We ran r²SCAN on AgAu5Al4 (Immm) and found that its average QTAIM charge of Ag is 0.21 e, its average QTAIM charge of Au is -1.38 e and its average QTAIM charge of Al is 1.68 e.

When InPd3Ti (No. 12) is calculated with r²SCAN, the average QTAIM charge of Ti is 1.48 e, the average QTAIM charge of Pd is -0.67 e and the average QTAIM charge of In is 0.53 e.

When MgTl2Po2 (Ibam) is calculated with r2SCAN+rVV10, the average QTAIM charge of Mg is 1.55 e, the average QTAIM charge of Tl is 0.36 e and the average QTAIM charge of Po is -1.14 e.

We ran r2SCAN+U on MgCuO2 (No. 141) and found that its average QTAIM charge of Cu is 1.14 e, its average QTAIM charge of Mg is 1.75 e and its average QTAIM charge of O is -1.45 e.

When Tl5PSe4Cl2 (No. 38) is calculated with r2SCAN+rVV10, the average QTAIM charge of Tl is 0.61 e, the average QTAIM charge of P is 0.53 e, the average QTAIM charge of Se is -0.53 e and the average QTAIM charge of Cl is -0.72 e.

When Y2Ir3GaSi4 (P-4m2) is calculated with r²SCAN, the average QTAIM charge of Y is 1.79 e, the average QTAIM charge of Ir is -2.29 e, the average QTAIM charge of Ga is 0.19 e and the average QTAIM charge of Si is 0.77 e.

We ran r2SCAN+rVV10 on MgCs2Te2 (No. 72) and found that its average QTAIM charge of Cs is 0.76 e, its average QTAIM charge of Mg is 1.59 e and its average QTAIM charge of Te is -1.56 e.

We ran r2SCAN+U on MoNb2Ba3O9 (No. 164) and found that its average QTAIM charge of Ba is 1.58 e, its average QTAIM charge of Nb is 2.65 e, its average QTAIM charge of Mo is 1.96 e and its average QTAIM charge of O is -1.33 e.

When Sn2RhY2 (No. 12) is calculated with r²SCAN, the average QTAIM charge of Y is 1.64 e, the average QTAIM charge of Rh is -1.50 e and the average QTAIM charge of Sn is -0.89 e.

We ran r²SCAN on AgCoLa4 (No. 11) and found that its average QTAIM charge of La is 0.78 e, its average QTAIM charge of Co is -1.70 e and its average QTAIM charge of Ag is -1.42 e.

We ran r²SCAN on Ga2CuPdTi2 (No. 187) and found that its average QTAIM charge of Ti is 1.30 e, its average QTAIM charge of Pd is -1.27 e, its average QTAIM charge of Cu is -0.66 e and its average QTAIM charge of Ga is -0.33 e.

We ran r²SCAN on Au2AgMg2 (No. 12) and found that its average QTAIM charge of Mg is 1.59 e, its average QTAIM charge of Ag is -0.56 e and its average QTAIM charge of Au is -1.31 e.

We ran r²SCAN on IrScY (No. 62) and found that its average QTAIM charge of Y is 1.59 e, its average QTAIM charge of Sc is 1.42 e and its average QTAIM charge of Ir is -3.00 e.

We ran r²SCAN on AgPtKH6 (No. 149) and found that its average QTAIM charge of K is 0.85 e, its average QTAIM charge of Pt is 0.15 e, its average QTAIM charge of Ag is 0.41 e and its average QTAIM charge of H is -0.24 e.

When CuIr5Mg2B2 (No. 127) is calculated with r²SCAN, the average QTAIM charge of Mg is 1.66 e, the average QTAIM charge of Ir is -0.78 e, the average QTAIM charge of Cu is 0.20 e and the average QTAIM charge of B is 0.18 e.

We ran r²SCAN on GaZrRh2 (No. 139) and found that its average QTAIM charge of Rh is -0.96 e, its average QTAIM charge of Zr is 1.70 e and its average QTAIM charge of Ga is 0.23 e.

When ZrUFrTe5 (No. 51) is calculated with r2SCAN+rVV10, the average QTAIM charge of Fr is 0.80 e, the average QTAIM charge of U is 1.72 e, the average QTAIM charge of Zr is 1.60 e and the average QTAIM charge of Te is -0.82 e.

When Rh4Pd3LaO12 (No. 204) is calculated with r²SCAN, the average QTAIM charge of La is 2.16 e, the average QTAIM charge of Pd is 1.08 e, the average QTAIM charge of Rh is 1.52 e and the average QTAIM charge of O is -0.96 e.

We ran r²SCAN on Ga2ZnRh2 (No. 127) and found that its average QTAIM charge of Rh is -0.75 e, its average QTAIM charge of Zn is 0.41 e and its average QTAIM charge of Ga is 0.55 e.

We ran r²SCAN on HfZrP2S2 (Imm2) and found that its average QTAIM charge of Hf is 2.04 e, its average QTAIM charge of Zr is 1.97 e, its average QTAIM charge of P is -0.89 e and its average QTAIM charge of S is -1.11 e.

We ran r²SCAN on Pd5Ir (No. 187) and found that its average QTAIM charge of Ir is -0.01 e and its average QTAIM charge of Pd is 0.00 e.

We ran r²SCAN on Fe4Hf4Ge7 (No. 139) and found that its average QTAIM charge of Hf is 1.41 e, its average QTAIM charge of Fe is 0.05 e and its average QTAIM charge of Ge is -0.83 e.

When Sn4CaSe5 (No. 71) is calculated with r2SCAN+rVV10, the average QTAIM charge of Ca is 1.49 e, the average QTAIM charge of Sn is 0.93 e and the average QTAIM charge of Se is -1.04 e.

We ran r²SCAN on In3CuCa3Ge2 (No. 189) and found that its average QTAIM charge of Ca is 1.36 e, its average QTAIM charge of Cu is -0.72 e, its average QTAIM charge of In is -0.18 e and its average QTAIM charge of Ge is -1.41 e.

We ran r²SCAN on CuFeGe4 (No. 140) and found that its average QTAIM charge of Fe is -0.04 e, its average QTAIM charge of Cu is 0.05 e and its average QTAIM charge of Ge is 0.00 e.

When MnSiB2O6 (No. 148) is calculated with r2SCAN+U, the average QTAIM charge of Mn is 1.60 e, the average QTAIM charge of Si is 3.35 e, the average QTAIM charge of B is 2.43 e and the average QTAIM charge of O is -1.64 e.

We ran r²SCAN on Ag2RhMg8 (No. 71) and found that its average QTAIM charge of Mg is 1.41 e, its average QTAIM charge of Rh is -4.99 e and its average QTAIM charge of Ag is -3.14 e.

When HfGa2Al (I4/mmm) is calculated with r²SCAN, the average QTAIM charge of Hf is 1.01 e, the average QTAIM charge of Ga is -0.56 e and the average QTAIM charge of Al is 0.12 e.

When Zr6BeK8Cl20 (No. 225) is calculated with r2SCAN+rVV10, the average QTAIM charge of K is 0.87 e, the average QTAIM charge of Be is -1.37 e, the average QTAIM charge of Zr is 1.65 e and the average QTAIM charge of Cl is -0.77 e.

When YMgPd2As2 (P63/mmc) is calculated with r²SCAN, the average QTAIM charge of Y is 1.78 e, the average QTAIM charge of Mg is 1.64 e, the average QTAIM charge of Pd is -0.81 e and the average QTAIM charge of As is -0.90 e.

We ran r²SCAN on GaZnBa (No. 44) and found that its average QTAIM charge of Ba is 1.14 e, its average QTAIM charge of Zn is -0.44 e and its average QTAIM charge of Ga is -0.70 e.

We ran r²SCAN on Mn2TaAl (P4/mmm) and found that its average QTAIM charge of Mn is -0.42 e, its average QTAIM charge of Ta is 0.44 e and its average QTAIM charge of Al is 0.41 e.